Relaxed structures from a DFT study of Sb substituting for Cu at the Σ9 (221)[1-10] symmetric tilt grain boundary in fcc Cu; one Sb atom per 0.39 nm² of boundary, pulled along its normal at 0 K with the lateral lattice held, 80-site bicrystal 5.1 Å across at its narrowest with boundaries 12 Å apart

They can include metastable forms, forms that only their symmetry keeps from distorting, and reference structures, such as a clean host or a free molecule. Many lattices were held, and may come from another functional. Learned potentials proposed many of the starting structures, and made any amorphous part.

A periodic cell (78 Cu and 2 Sb atoms), relaxed in r2SCAN with the lattice held, which leaves a compressive stress of 3.7 GPa along z:
80
Lattice="5.0669 0 0 2.5334 7.6003 0 0 0 24.3946" pbc="T T T"
Cu 2.528 0.813 0.531
Cu 5.064 0.785 0.533
Cu 1.234 2.838 0.997
Cu 3.825 2.835 0.992
Sb 2.529 5.195 1.447
Cu 5.062 5.084 1.536
Cu 3.827 7.246 2.312
Cu 6.297 7.245 2.312
Cu 2.529 1.714 2.864
Cu 5.064 1.702 2.87
Cu 3.804 3.803 3.42
Cu 6.318 3.805 3.421
Cu 5.062 5.915 4.031
Cu 2.53 5.938 4.077
Cu 1.267 0.435 4.657
Cu 3.796 0.435 4.654
Cu 2.531 2.542 5.207
Cu 5.061 2.544 5.206
Cu 3.797 4.648 5.795
Cu 6.329 4.645 5.787
Cu 5.063 6.749 6.406
Cu 2.531 6.752 6.414
Cu 1.265 1.253 6.995
Cu 3.796 1.256 6.994
Cu 2.531 3.363 7.546
Cu 5.06 3.362 7.544
Cu 6.331 5.46 8.124
Cu 3.799 5.483 8.169
Cu 2.543 7.592 8.78
Cu 5.056 7.595 8.781
Cu 1.263 2.096 9.33
Cu 3.798 2.084 9.336
Cu 2.565 4.153 9.888
Cu 5.035 4.152 9.889
Cu 3.801 6.313 10.666
Sb 6.334 6.204 10.754
Cu 2.502 0.964 11.207
Cu 5.092 0.961 11.202
Cu 1.263 3.013 11.669
Cu 3.799 2.986 11.67
Cu 2.578 6.819 12.871
Cu 5.029 6.823 12.873
Cu 3.804 4.702 13.307
Cu 6.338 4.711 13.337
Cu 2.533 2.514 13.756
Cu 5.066 2.512 13.755
Cu 1.267 0.5 14.511
Cu 3.802 0.491 14.497
Cu 2.536 5.942 15.118
Cu 5.067 5.942 15.118
Cu 1.265 3.781 15.609
Cu 3.8 3.786 15.601
Cu 2.535 1.712 16.23
Cu 5.065 1.712 16.231
Cu 3.8 7.202 16.857
Cu 6.333 7.203 16.854
Cu 2.532 5.059 17.406
Cu 5.064 5.059 17.406
Cu 1.265 2.949 17.988
Cu 3.798 2.95 17.987
Cu 2.532 0.851 18.608
Cu 5.065 0.851 18.607
Cu 3.8 6.342 19.189
Cu 6.333 6.342 19.189
Cu 2.531 4.199 19.74
Cu 5.064 4.199 19.737
Cu 1.265 2.089 20.363
Cu 3.795 2.089 20.365
Cu 2.53 0.015 20.994
Cu 5.065 0.02 20.987
Cu 3.796 5.459 21.477
Cu 6.327 5.458 21.477
Cu 2.528 3.309 22.098
Cu 5.063 3.3 22.083
Cu 1.263 1.289 22.84
Cu 3.795 1.287 22.84
Cu 2.525 6.69 23.258
Cu 5.059 6.699 23.287
Cu 3.835 4.578 23.722
Cu 6.285 4.581 23.724

A periodic cell (78 Cu and 2 Sb atoms), relaxed in r2SCAN with the lattice held, which leaves a tensile stress of 2.6 GPa along z:
80
Lattice="5.0669 0 0 2.5334 7.6003 0 0 0 25.1264" pbc="T T T"
Cu 5.064 0.741 0.555
Cu 2.527 0.762 0.553
Cu 1.237 2.811 1.082
Cu 3.822 2.808 1.074
Sb 2.526 5.199 1.44
Cu 5.059 5.037 1.609
Cu 3.823 7.227 2.418
Cu 6.297 7.226 2.419
Cu 2.527 1.695 2.967
Cu 5.063 1.688 2.975
Cu 3.798 3.797 3.541
Cu 6.323 3.801 3.544
Cu 2.529 5.925 4.213
Cu 5.061 5.905 4.171
Cu 1.265 0.426 4.808
Cu 3.796 0.427 4.803
Cu 2.531 2.535 5.367
Cu 5.062 2.54 5.365
Cu 3.797 4.644 5.969
Cu 6.331 4.643 5.963
Cu 2.53 6.75 6.601
Cu 5.064 6.748 6.595
Cu 1.265 1.252 7.199
Cu 3.796 1.257 7.197
Cu 2.531 3.365 7.761
Cu 5.062 3.366 7.757
Cu 3.8 5.488 8.393
Cu 6.333 5.468 8.351
Cu 2.538 7.591 9.02
Cu 5.063 7.596 9.023
Cu 1.265 2.104 9.589
Cu 3.801 2.097 9.597
Cu 2.566 4.166 10.145
Cu 5.038 4.165 10.146
Cu 3.803 6.356 10.955
Sb 6.337 6.194 11.125
Cu 2.507 0.984 11.491
Cu 5.091 0.982 11.483
Cu 3.802 3.03 12.011
Cu 1.266 3.051 12.008
Cu 2.581 6.874 13.27
Cu 5.034 6.879 13.274
Cu 3.808 4.717 13.755
Cu 6.343 4.73 13.769
Cu 2.538 2.528 14.157
Cu 5.069 2.529 14.158
Cu 1.27 0.514 14.989
Cu 3.806 0.505 14.978
Cu 2.54 5.962 15.577
Cu 5.071 5.961 15.577
Cu 1.269 3.786 16.08
Cu 3.803 3.79 16.079
Cu 2.539 1.719 16.733
Cu 5.069 1.719 16.736
Cu 3.802 7.201 17.38
Cu 6.336 7.2 17.378
Cu 2.534 5.06 17.922
Cu 5.067 5.06 17.922
Cu 1.268 2.947 18.527
Cu 3.8 2.947 18.526
Cu 2.534 0.843 19.164
Cu 5.066 0.843 19.163
Cu 3.8 6.331 19.768
Cu 6.334 6.331 19.768
Cu 2.532 4.191 20.313
Cu 5.065 4.191 20.311
Cu 1.265 2.071 20.955
Cu 3.796 2.072 20.958
Cu 2.53 0.001 21.611
Cu 5.065 0.005 21.61
Cu 3.797 5.43 22.114
Cu 6.328 5.429 22.113
Cu 2.528 3.286 22.712
Cu 5.063 3.276 22.702
Cu 1.263 1.262 23.531
Cu 3.795 1.263 23.532
Cu 2.525 6.662 23.921
Cu 5.06 6.674 23.935
Cu 3.832 4.512 24.417
Cu 6.285 4.518 24.42

A periodic cell (78 Cu and 2 Sb atoms), relaxed in r2SCAN with the lattice held, which leaves a tensile stress of 7.1 GPa along z:
80
Lattice="5.0669 0 0 2.5334 7.6003 0 0 0 25.8583" pbc="T T T"
Cu 5.06 0.741 0.581
Cu 2.526 0.764 0.573
Cu 1.241 2.829 1.196
Cu 3.813 2.828 1.195
Sb 2.522 5.291 1.32
Cu 5.057 5.001 1.77
Cu 3.82 7.218 2.526
Cu 6.298 7.218 2.528
Cu 2.526 1.688 3.081
Cu 5.064 1.687 3.09
Cu 3.794 3.796 3.685
Cu 6.333 3.801 3.685
Cu 5.063 5.903 4.316
Cu 2.531 5.921 4.357
Cu 1.265 0.422 4.957
Cu 3.8 0.426 4.951
Cu 2.534 2.534 5.531
Cu 5.065 2.537 5.534
Cu 3.8 4.645 6.146
Cu 6.335 4.644 6.138
Cu 2.534 6.751 6.79
Cu 5.069 6.75 6.782
Cu 1.27 1.258 7.394
Cu 3.801 1.261 7.396
Cu 2.536 3.37 7.976
Cu 5.07 3.373 7.971
Cu 3.805 5.493 8.612
Cu 6.338 5.475 8.57
Cu 2.541 0 9.243
Cu 2.536 7.594 9.243
Cu 1.272 2.108 9.838
Cu 3.809 2.108 9.846
Cu 2.57 4.179 10.4
Cu 5.048 4.178 10.401
Cu 3.812 6.396 11.16
Sb 6.346 6.106 11.606
Cu 2.522 0.969 11.733
Cu 5.094 0.969 11.732
Cu 1.275 3.056 12.347
Cu 3.809 3.033 12.354
Cu 2.589 6.964 13.701
Cu 5.035 6.973 13.702
Cu 3.811 4.742 14.193
Cu 6.346 4.76 14.185
Cu 2.543 2.554 14.566
Cu 5.074 2.557 14.568
Cu 3.81 0.543 15.477
Cu 1.273 0.553 15.482
Cu 2.543 5.986 16.041
Cu 5.073 5.985 16.038
Cu 1.273 3.803 16.545
Cu 3.805 3.804 16.552
Cu 2.539 1.739 17.256
Cu 5.072 1.741 17.258
Cu 3.803 7.207 17.9
Cu 6.337 7.206 17.896
Cu 2.534 5.069 18.44
Cu 5.068 5.069 18.438
Cu 1.268 2.959 19.071
Cu 3.799 2.958 19.069
Cu 2.533 0.84 19.717
Cu 5.064 0.839 19.715
Cu 3.798 6.33 20.348
Cu 6.331 6.329 20.345
Cu 2.529 4.193 20.889
Cu 5.063 4.191 20.885
Cu 1.261 2.057 21.528
Cu 3.793 2.059 21.529
Cu 5.061 7.594 22.233
Cu 7.593 7.595 22.241
Cu 3.793 5.413 22.747
Cu 6.323 5.412 22.744
Cu 5.059 3.245 23.303
Cu 2.523 3.255 23.308
Cu 1.259 1.241 24.218
Cu 3.79 1.243 24.22
Cu 2.52 6.637 24.601
Cu 5.055 6.656 24.593
Cu 3.831 4.424 25.084
Cu 6.277 4.434 25.084

A periodic cell (78 Cu and 2 Sb atoms), relaxed in r2SCAN with the lattice held, which leaves a tensile stress of 10.2 GPa along z:
80
Lattice="5.0669 0 0 2.5334 7.6003 0 0 0 26.5901" pbc="T T T"
Cu 2.527 0.809 0.585
Cu 5.061 0.773 0.6
Sb 2.524 5.41 1.151
Cu 1.247 2.886 1.305
Cu 3.807 2.884 1.306
Cu 5.059 4.995 1.994
Cu 3.815 7.201 2.629
Cu 6.308 7.2 2.629
Cu 2.528 1.683 3.182
Cu 5.066 1.69 3.185
Cu 1.268 3.779 3.865
Cu 3.797 3.774 3.864
Cu 2.534 5.909 4.517
Cu 5.066 5.899 4.468
Cu 1.266 0.421 5.09
Cu 3.804 0.425 5.083
Cu 2.538 2.526 5.707
Cu 5.067 2.523 5.719
Cu 3.803 4.639 6.339
Cu 6.337 4.638 6.326
Cu 2.538 6.759 6.968
Cu 5.072 6.758 6.955
Cu 1.274 1.272 7.576
Cu 3.804 1.27 7.588
Cu 2.537 3.371 8.211
Cu 5.075 3.375 8.204
Cu 3.808 5.499 8.825
Cu 6.341 5.488 8.776
Cu 0.006 0.017 9.431
Cu 2.544 0.022 9.432
Cu 1.275 2.108 10.109
Cu 3.813 2.114 10.111
Cu 2.565 4.198 10.663
Cu 5.059 4.198 10.664
Cu 3.814 6.403 11.303
Cu 2.533 0.915 11.989
Cu 5.092 0.912 11.989
Sb 6.349 5.987 12.142
Cu 1.278 3.027 12.69
Cu 3.812 2.991 12.704
Cu 2.578 7.051 14.171
Cu 5.038 7.06 14.167
Cu 3.806 4.754 14.648
Cu 6.341 4.767 14.626
Cu 2.542 2.556 14.971
Cu 5.071 2.561 14.981
Cu 1.272 0.587 15.992
Cu 3.807 0.581 15.999
Cu 2.54 5.997 16.521
Cu 5.069 5.996 16.516
Cu 1.273 3.803 17.013
Cu 3.803 3.802 17.025
Cu 2.536 1.752 17.8
Cu 5.073 1.755 17.8
Cu 3.801 7.205 18.422
Cu 6.335 7.203 18.416
Cu 2.535 5.069 18.963
Cu 5.067 5.067 18.957
Cu 1.269 2.968 19.621
Cu 3.798 2.967 19.617
Cu 2.533 0.831 20.265
Cu 5.062 0.83 20.26
Cu 3.797 6.33 20.922
Cu 6.33 6.328 20.916
Cu 2.529 4.195 21.466
Cu 5.063 4.192 21.459
Cu 1.259 2.043 22.082
Cu 3.796 2.046 22.082
Cu 5.063 7.594 22.853
Cu 7.593 7.593 22.867
Cu 3.797 5.402 23.365
Cu 6.326 5.401 23.359
Cu 2.526 3.218 23.883
Cu 5.062 3.212 23.89
Cu 1.263 1.235 24.897
Cu 3.792 1.24 24.905
Cu 5.061 6.644 25.232
Cu 2.527 6.631 25.255
Cu 3.83 4.339 25.716
Cu 6.291 4.349 25.711

A periodic cell (78 Cu and 2 Sb atoms), relaxed in r2SCAN with the lattice held, which leaves a tensile stress of 12.7 GPa along z:
80
Lattice="5.0669 0 0 2.5334 7.6003 0 0 0 27.3219" pbc="T T T"
Cu 2.53 0.811 0.592
Cu 5.064 0.758 0.626
Sb 2.524 5.383 1.102
Cu 1.25 2.878 1.396
Cu 3.805 2.874 1.398
Cu 5.061 4.954 2.177
Cu 3.806 7.153 2.717
Cu 6.319 7.151 2.719
Cu 2.527 1.649 3.279
Cu 5.065 1.663 3.276
Cu 1.267 3.74 4.031
Cu 3.795 3.735 4.03
Cu 5.065 5.88 4.619
Cu 2.533 5.886 4.678
Cu 1.264 0.414 5.215
Cu 3.804 0.418 5.207
Cu 2.536 2.512 5.881
Cu 5.066 2.509 5.896
Cu 3.802 4.63 6.535
Cu 6.335 4.629 6.516
Cu 2.538 6.772 7.139
Cu 5.071 6.771 7.121
Cu 1.274 1.291 7.76
Cu 3.803 1.288 7.775
Cu 2.535 3.382 8.448
Cu 5.076 3.386 8.44
Cu 3.808 5.521 9.035
Cu 6.34 5.514 8.976
Cu 2.545 0.065 9.626
Cu 5.074 0.06 9.625
Cu 1.275 2.136 10.38
Cu 3.814 2.151 10.377
Cu 2.556 4.249 10.934
Cu 5.069 4.248 10.936
Cu 3.815 6.445 11.478
Cu 2.537 0.924 12.258
Cu 5.092 0.92 12.261
Sb 6.352 6.016 12.553
Cu 1.28 3.042 13.025
Cu 3.813 2.991 13.055
Cu 5.05 7.113 14.64
Cu 2.562 7.101 14.651
Cu 6.339 4.795 15.049
Cu 3.804 4.777 15.12
Cu 2.541 2.568 15.351
Cu 5.072 2.576 15.366
Cu 1.272 0.634 16.488
Cu 3.806 0.637 16.506
Cu 2.54 6.015 17.006
Cu 5.072 6.015 16.997
Cu 1.275 3.802 17.461
Cu 3.805 3.801 17.502
Cu 2.536 1.768 18.343
Cu 5.077 1.771 18.342
Cu 3.807 7.207 18.937
Cu 6.339 7.204 18.932
Cu 2.54 5.068 19.482
Cu 5.072 5.065 19.473
Cu 1.274 2.976 20.176
Cu 3.804 2.973 20.169
Cu 2.54 0.821 20.808
Cu 5.07 0.818 20.801
Cu 3.805 6.328 21.499
Cu 6.338 6.325 21.491
Cu 2.539 4.19 22.045
Cu 5.071 4.188 22.039
Cu 1.268 2.024 22.636
Cu 3.809 2.027 22.635
Cu 2.536 7.59 23.509
Cu 5.073 7.593 23.471
Cu 3.806 5.38 23.977
Cu 6.338 5.38 23.968
Cu 2.539 3.16 24.471
Cu 5.073 3.164 24.489
Cu 1.272 1.217 25.602
Cu 3.804 1.225 25.618
Cu 2.539 6.601 25.925
Cu 5.074 6.618 25.854
Cu 3.828 4.286 26.336
Cu 6.316 4.298 26.326

A periodic cell (78 Cu and 2 Sb atoms), relaxed in r2SCAN with the lattice held, which leaves a tensile stress of 13.5 GPa along z:
80
Lattice="5.0669 0 0 2.5334 7.6003 0 0 0 27.6879" pbc="T T T"
Cu 2.535 0.799 0.608
Cu 5.068 0.732 0.66
Sb 2.53 5.336 1.09
Cu 1.26 2.847 1.473
Cu 3.809 2.843 1.473
Cu 5.067 4.92 2.262
Cu 3.808 7.113 2.77
Cu 6.33 7.112 2.772
Cu 5.072 1.631 3.344
Cu 2.533 1.613 3.351
Cu 1.272 3.711 4.116
Cu 3.801 3.707 4.114
Cu 5.07 5.859 4.698
Cu 2.538 5.865 4.762
Cu 1.267 0.396 5.291
Cu 3.808 0.4 5.283
Cu 2.54 2.497 5.972
Cu 5.069 2.494 5.989
Cu 3.805 4.619 6.632
Cu 6.338 4.618 6.613
Cu 2.54 6.768 7.233
Cu 5.073 6.767 7.213
Cu 1.276 1.293 7.856
Cu 3.805 1.289 7.873
Cu 2.537 3.386 8.563
Cu 5.078 3.389 8.555
Cu 3.809 5.527 9.148
Cu 6.341 5.522 9.083
Cu 2.546 0.08 9.731
Cu 5.075 0.076 9.729
Cu 1.275 2.155 10.503
Cu 3.814 2.172 10.496
Cu 2.551 4.273 11.073
Cu 5.072 4.272 11.075
Cu 3.813 6.468 11.584
Cu 2.537 0.945 12.377
Cu 5.088 0.941 12.378
Sb 6.351 6.053 12.745
Cu 3.812 2.992 13.233
Cu 1.279 3.058 13.186
Cu 2.55 7.099 14.903
Cu 5.052 7.112 14.891
Cu 6.334 4.805 15.261
Cu 3.799 4.782 15.366
Cu 2.535 2.569 15.528
Cu 5.069 2.58 15.556
Cu 1.268 0.659 16.732
Cu 3.801 0.666 16.753
Cu 5.069 6.025 17.245
Cu 2.534 6.024 17.255
Cu 1.272 3.801 17.683
Cu 3.801 3.804 17.747
Cu 2.532 1.779 18.61
Cu 5.075 1.781 18.608
Cu 3.805 7.213 19.192
Cu 6.336 7.211 19.187
Cu 2.538 5.077 19.746
Cu 5.071 5.072 19.733
Cu 1.272 2.987 20.448
Cu 3.803 2.984 20.441
Cu 2.539 0.824 21.072
Cu 5.07 0.821 21.063
Cu 3.804 6.341 21.791
Cu 6.338 6.337 21.78
Cu 2.538 4.197 22.33
Cu 5.07 4.196 22.324
Cu 1.267 2.025 22.902
Cu 3.811 2.028 22.9
Cu 2.541 0.008 23.777
Cu 5.07 0.013 23.848
Cu 3.806 5.382 24.274
Cu 6.341 5.383 24.264
Cu 2.542 3.133 24.761
Cu 5.075 3.141 24.783
Cu 1.274 1.229 25.982
Cu 3.809 1.24 26.007
Cu 5.076 6.624 26.153
Cu 2.541 6.6 26.264
Cu 3.824 4.291 26.622
Cu 6.327 4.304 26.612

A periodic cell (78 Cu and 2 Sb atoms), relaxed in r2SCAN with the lattice held, which leaves a tensile stress of 13.7 GPa along z:
80
Lattice="5.0669 0 0 2.5334 7.6003 0 0 0 27.8708" pbc="T T T"
Cu 2.538 0.801 0.592
Cu 5.071 0.725 0.661
Sb 2.535 5.293 1.09
Cu 1.268 2.814 1.552
Cu 3.812 2.81 1.551
Cu 5.073 4.903 2.295
Cu 3.812 7.097 2.78
Cu 6.339 7.096 2.782
Cu 2.54 1.583 3.414
Cu 5.078 1.601 3.405
Cu 1.278 3.697 4.154
Cu 3.808 3.693 4.152
Cu 5.078 5.853 4.723
Cu 2.546 5.857 4.789
Cu 1.274 0.379 5.343
Cu 3.815 0.382 5.334
Cu 2.547 2.488 6.013
Cu 5.076 2.484 6.031
Cu 6.345 4.617 6.646
Cu 3.812 4.617 6.664
Cu 2.546 6.759 7.284
Cu 5.079 6.759 7.266
Cu 1.282 1.291 7.901
Cu 3.811 1.287 7.918
Cu 2.543 3.394 8.596
Cu 5.084 3.397 8.588
Cu 6.347 5.519 9.14
Cu 3.815 5.524 9.206
Cu 2.551 0.082 9.781
Cu 5.081 0.079 9.777
Cu 1.281 2.174 10.527
Cu 3.819 2.192 10.518
Cu 2.553 4.279 11.145
Cu 5.079 4.278 11.149
Cu 3.818 6.475 11.638
Cu 2.545 0.969 12.385
Cu 5.09 0.966 12.386
Sb 6.358 6.082 12.834
Cu 3.815 2.981 13.344
Cu 1.282 3.057 13.272
Cu 2.542 7.058 15.048
Cu 5.052 7.073 15.034
Cu 6.329 4.785 15.37
Cu 3.793 4.761 15.502
Cu 2.529 2.552 15.633
Cu 5.066 2.566 15.667
Cu 1.263 0.65 16.86
Cu 3.796 0.662 16.882
Cu 2.529 6.011 17.393
Cu 5.065 6.012 17.38
Cu 1.267 3.785 17.798
Cu 3.797 3.795 17.889
Cu 2.526 1.771 18.745
Cu 5.07 1.773 18.742
Cu 3.801 7.208 19.328
Cu 6.332 7.206 19.322
Cu 2.532 5.072 19.882
Cu 5.066 5.066 19.868
Cu 1.267 2.984 20.584
Cu 3.797 2.98 20.577
Cu 2.534 0.823 21.209
Cu 5.065 0.82 21.2
Cu 3.799 6.341 21.928
Cu 6.333 6.337 21.918
Cu 2.533 4.197 22.468
Cu 5.065 4.196 22.461
Cu 1.263 2.028 23.039
Cu 3.807 2.03 23.038
Cu 2.536 0.012 23.908
Cu 5.066 0.022 24.006
Cu 3.801 5.389 24.409
Cu 6.337 5.389 24.4
Cu 2.539 3.13 24.905
Cu 5.072 3.141 24.928
Cu 1.27 1.239 26.152
Cu 3.808 1.247 26.172
Cu 5.074 6.638 26.289
Cu 2.539 6.612 26.428
Cu 3.818 4.322 26.747
Cu 6.33 4.339 26.739

A periodic cell (78 Cu and 2 Sb atoms), relaxed in PBEsol with the lattice held, which leaves a compressive stress of 3.6 GPa along z:
80
Lattice="5.0476 0 0 2.5238 7.5715 0 0 0 24.3021" pbc="T T T"
Cu 2.518 0.799 0.535
Cu 5.045 0.767 0.535
Cu 1.231 2.823 0.973
Cu 3.81 2.82 0.969
Sb 2.518 5.182 1.429
Cu 5.042 5.08 1.508
Cu 3.812 7.218 2.306
Cu 6.273 7.217 2.306
Cu 2.519 1.716 2.848
Cu 5.045 1.701 2.852
Cu 3.791 3.795 3.392
Cu 6.293 3.797 3.393
Cu 5.043 5.892 4.011
Cu 2.521 5.916 4.057
Cu 1.263 0.438 4.636
Cu 3.782 0.437 4.634
Cu 2.523 2.538 5.181
Cu 5.043 2.538 5.181
Cu 3.785 4.633 5.769
Cu 6.307 4.63 5.759
Cu 2.524 6.731 6.388
Cu 5.047 6.727 6.378
Cu 1.264 1.251 6.966
Cu 3.784 1.252 6.966
Cu 2.525 3.352 7.513
Cu 5.045 3.351 7.511
Cu 6.31 5.445 8.091
Cu 3.788 5.468 8.136
Cu 2.538 7.564 8.754
Cu 5.04 7.565 8.755
Cu 1.262 2.088 9.294
Cu 3.787 2.073 9.299
Cu 2.558 4.144 9.841
Cu 5.018 4.142 9.841
Cu 3.788 6.28 10.639
Sb 6.312 6.178 10.719
Cu 2.496 0.969 11.177
Cu 5.075 0.966 11.172
Cu 1.262 3.021 11.612
Cu 3.788 2.989 11.612
Cu 2.566 6.802 12.823
Cu 5.012 6.804 12.825
Cu 3.788 4.695 13.238
Cu 6.313 4.701 13.28
Cu 2.525 2.506 13.688
Cu 5.048 2.504 13.688
Cu 3.787 0.496 14.438
Cu 1.262 0.506 14.453
Cu 2.526 5.921 15.058
Cu 5.047 5.92 15.058
Cu 1.261 3.768 15.543
Cu 3.786 3.774 15.529
Cu 2.526 1.71 16.165
Cu 5.045 1.711 16.166
Cu 3.785 7.178 16.789
Cu 6.308 7.178 16.785
Cu 2.522 5.041 17.337
Cu 5.045 5.041 17.337
Cu 1.261 2.94 17.917
Cu 3.784 2.942 17.914
Cu 2.523 0.848 18.535
Cu 5.046 0.85 18.532
Cu 3.785 6.32 19.112
Cu 6.308 6.32 19.112
Cu 2.522 4.183 19.664
Cu 5.045 4.183 19.661
Cu 1.261 2.079 20.283
Cu 3.78 2.079 20.284
Cu 2.52 0.016 20.919
Cu 5.045 0.022 20.906
Cu 3.784 5.44 21.391
Cu 6.304 5.44 21.391
Cu 2.519 3.293 22.012
Cu 5.044 3.284 21.996
Cu 1.258 1.286 22.762
Cu 3.781 1.284 22.762
Cu 2.517 6.66 23.168
Cu 5.041 6.666 23.21
Cu 3.818 4.558 23.625
Cu 6.264 4.561 23.626

A periodic cell (78 Cu and 2 Sb atoms), relaxed in PBEsol with the lattice held, which leaves a tensile stress of 2.9 GPa along z:
80
Lattice="5.0476 0 0 2.5238 7.5715 0 0 0 25.0311" pbc="T T T"
Cu 2.513 0.746 0.565
Cu 5.039 0.723 0.565
Cu 3.801 2.796 1.048
Cu 1.229 2.799 1.052
Sb 2.513 5.191 1.426
Cu 5.037 5.036 1.576
Cu 3.805 7.201 2.418
Cu 6.269 7.2 2.418
Cu 2.513 1.702 2.95
Cu 5.04 1.691 2.957
Cu 3.781 3.794 3.512
Cu 6.294 3.798 3.513
Cu 2.516 5.906 4.196
Cu 5.039 5.886 4.154
Cu 1.258 0.434 4.788
Cu 3.779 0.435 4.785
Cu 2.519 2.536 5.34
Cu 5.04 2.538 5.339
Cu 3.78 4.633 5.944
Cu 6.304 4.631 5.936
Cu 2.519 6.733 6.577
Cu 5.043 6.731 6.569
Cu 1.259 1.255 7.173
Cu 3.78 1.257 7.172
Cu 2.52 3.359 7.727
Cu 5.041 3.359 7.724
Cu 6.307 5.458 8.317
Cu 3.784 5.479 8.36
Cu 2.528 7.567 8.999
Cu 5.041 7.57 9
Cu 1.259 2.103 9.554
Cu 3.786 2.091 9.561
Cu 2.554 4.164 10.095
Cu 5.018 4.163 10.096
Cu 3.786 6.328 10.935
Sb 6.31 6.172 11.09
Cu 2.497 0.996 11.46
Cu 5.069 0.995 11.457
Cu 3.785 3.046 11.949
Cu 1.259 3.07 11.949
Cu 2.563 6.866 13.223
Cu 5.012 6.872 13.225
Cu 3.787 4.72 13.682
Cu 6.312 4.726 13.711
Cu 2.524 2.523 14.082
Cu 5.045 2.523 14.082
Cu 1.26 0.527 14.934
Cu 3.785 0.517 14.922
Cu 2.523 5.947 15.517
Cu 5.044 5.947 15.516
Cu 3.782 3.783 16.002
Cu 6.305 3.778 16.011
Cu 2.523 1.724 16.67
Cu 5.042 1.725 16.671
Cu 3.781 7.184 17.312
Cu 6.305 7.182 17.309
Cu 2.518 5.05 17.851
Cu 5.042 5.049 17.85
Cu 1.257 2.947 18.455
Cu 3.779 2.948 18.453
Cu 2.518 0.849 19.092
Cu 5.041 0.85 19.089
Cu 3.78 6.319 19.694
Cu 6.304 6.318 19.693
Cu 2.516 4.186 20.235
Cu 5.04 4.185 20.233
Cu 1.255 2.072 20.874
Cu 3.775 2.073 20.875
Cu 2.515 0.014 21.542
Cu 5.04 0.019 21.533
Cu 3.777 5.422 22.028
Cu 6.298 5.421 22.027
Cu 2.512 3.281 22.624
Cu 5.038 3.27 22.612
Cu 1.253 1.275 23.463
Cu 3.774 1.275 23.465
Cu 2.51 6.642 23.831
Cu 5.035 6.649 23.861
Cu 3.81 4.498 24.319
Cu 6.259 4.504 24.321

A periodic cell (78 Cu and 2 Sb atoms), relaxed in PBEsol with the lattice held, which leaves a tensile stress of 7.6 GPa along z:
80
Lattice="5.0476 0 0 2.5238 7.5715 0 0 0 25.7602" pbc="T T T"
Cu 2.512 0.723 0.592
Cu 5.036 0.702 0.594
Cu 1.234 2.798 1.158
Cu 3.793 2.798 1.159
Sb 2.509 5.269 1.314
Cu 5.034 4.985 1.71
Cu 3.801 7.181 2.527
Cu 6.269 7.18 2.528
Cu 2.512 1.687 3.062
Cu 5.039 1.681 3.069
Cu 3.775 3.789 3.644
Cu 6.302 3.793 3.643
Cu 2.515 5.896 4.338
Cu 5.038 5.876 4.296
Cu 1.256 0.425 4.937
Cu 3.779 0.427 4.933
Cu 2.519 2.532 5.5
Cu 5.04 2.533 5.504
Cu 3.78 4.631 6.118
Cu 6.304 4.629 6.109
Cu 2.518 6.733 6.764
Cu 5.043 6.731 6.755
Cu 1.258 1.257 7.369
Cu 3.78 1.259 7.372
Cu 2.52 3.363 7.94
Cu 5.043 3.366 7.936
Cu 6.307 5.466 8.535
Cu 3.783 5.485 8.576
Cu 2.523 0.001 9.229
Cu 7.567 7.569 9.229
Cu 1.259 2.109 9.804
Cu 3.786 2.103 9.811
Cu 2.551 4.181 10.345
Cu 5.02 4.181 10.346
Cu 3.786 6.378 11.162
Sb 6.311 6.094 11.558
Cu 2.504 0.993 11.715
Cu 5.063 0.993 11.715
Cu 1.259 3.089 12.279
Cu 3.784 3.069 12.281
Cu 2.566 6.957 13.646
Cu 5.01 6.965 13.647
Cu 3.787 4.744 14.111
Cu 6.313 4.752 14.128
Cu 2.525 2.538 14.469
Cu 5.045 2.54 14.472
Cu 3.786 0.55 15.419
Cu 1.26 0.562 15.426
Cu 2.524 5.965 15.975
Cu 5.043 5.965 15.972
Cu 3.782 3.788 16.462
Cu 6.306 3.784 16.467
Cu 2.522 1.737 17.192
Cu 5.043 1.74 17.193
Cu 3.78 7.181 17.828
Cu 6.305 7.18 17.824
Cu 2.517 5.05 18.363
Cu 5.041 5.05 18.361
Cu 1.256 2.952 18.996
Cu 3.777 2.952 18.992
Cu 2.516 0.837 19.64
Cu 5.037 0.838 19.637
Cu 3.777 6.311 20.272
Cu 6.3 6.311 20.27
Cu 2.512 4.182 20.808
Cu 5.037 4.18 20.805
Cu 1.25 2.05 21.439
Cu 3.771 2.052 21.44
Cu 2.511 0.002 22.171
Cu 5.034 0.005 22.166
Cu 3.773 5.396 22.66
Cu 6.293 5.396 22.658
Cu 2.507 3.239 23.213
Cu 5.034 3.228 23.206
Cu 1.249 1.25 24.161
Cu 3.769 1.253 24.163
Cu 2.504 6.609 24.505
Cu 5.03 6.618 24.522
Cu 3.807 4.395 24.985
Cu 6.251 4.404 24.986
